Simulation summary

ScNbS4 (space group P2/m), sheet, 1 layer / PBE / work function 6.24 eV
orthorhombic titanium monosilicide (TiSi) (space group Cmmm, #65), (100) slab, 5.4 Å film / PBEsol / work function 4.07 eV